{"formula": "InAgAu₄", "sg": "C2/m, monoclinic", "xc": "PET-OMAD-S (machine-learned potential)", "mean atomic volume [Å^3/atom]": 18}